Ta(NMe2)5 adsorbed on bare GaN(10-10), coverage 0.55 per nm², reacted: split into TaC8H24N4 (on Ga and N) and C2H6N (on Ga), 1 Ta-N bond opened by rev-vdW-DF2//r²SCAN+rVV10 (remark: not checked against measurements; other products may be lower) => E_ads for reactive adsorption from the gas phase (negative if exothermic) -2.06 eV
CO2 adsorbed on Si(100)-(2×1), with one NH2 and one H on each dimer, and every NH2 on the same side of the row, coverage 0.85 per nm², reacted: 1 of its O on 1 Si, its C on 1 Si, inserted into a surface bond, and in the surface 1 Si-Si bond opened by HSE06-D3//r²SCAN+rVV10 (remark: not checked against measurements; other products may be lower) => E_ads for reactive adsorption from the gas phase (negative if exothermic) -0.70 eV
ZrCl4 on clean β-Si3N4(10-10), coverage 0.76 per nm², reacted: split into ZrCl2 (on N and Si) and 2 × Cl (on Si), 2 Zr-Cl bonds opened by rev-vdW-DF2//r²SCAN+rVV10 (remark: not checked against measurements; other products may be lower) => E_ads for reactive adsorption from the gas phase (negative if exothermic) -6.35 eV
H2Se adsorbate on a bare m-HfO2(-111) slab, coverage 0.76 per nm², reacted: split into SeH (on Hf) and H (on O), 1 Se-H bond opened by rev-vdW-DF2//r²SCAN+rVV10 (remark: not checked against measurements; other products may be lower) => E_ads for reactive adsorption from the gas phase (negative if exothermic) -1.68 eV
MoCl5 on the fluorinated (111) surface of bixbyite In2O3 carrying 3.4 bridging F atoms per nm², coverage 0.56 per nm², reacted: split into MoOCl4 (with O from the surface, on F and In) and Cl (on In), 1 Mo-Cl bond opened by r²SCAN+rVV10 (remark: not checked against measurements; other products may be lower) => E_ads for reactive adsorption from the gas phase (negative if exothermic) -3.75 eV
MoF6 on the wurtzite ZnO (10-10) surface, bare, coverage 0.75 per nm², reacted: split into MoOF5 (with O from the surface, on Zn) and F (on Zn), 1 Mo-F bond opened by ωB97M-V//r²SCAN+rVV10 (remark: not checked against measurements; other products may be lower) => E_ads for reactive adsorption from the gas phase (negative if exothermic) -3.30 eV
O3 adsorbed on Ge(110), with one H on each top Ge atom, coverage 0.74 per nm², reacted: split into O2 (on Ge) and O (on Ge), 1 O-O bond opened by r²SCAN+rVV10 (remark: not checked against measurements; other products may be lower) => E_ads for reactive adsorption from the gas phase (negative if exothermic) -4.66 eV
SiH2(NEt2)2 adsorbed on fluorinated rutile TiO2(110), with 5.2 terminal F and 5.2 bridging F per nm², coverage 0.65 per nm², reacted: SiC8H22N2F (with F from the surface, unbound), 1 Si-H bond opened and 1 N-H bond formed by HSE06-D3//r²SCAN+rVV10 (remark: not checked against measurements; electrons probably enter the slab's conduction band, so it's sensitive to the cell and method; depends on the slab's thickness; the surface is metastable, as it has a lower form; other products may be lower) => E_ads for reactive adsorption from the gas phase (negative if exothermic) -3.30 eV